Computed values

r2SCAN+U+rVV10 gives K3Mn2Br3Cl4 (Immm, orthorhombic) a heat of formation of -1.79 eV/atom.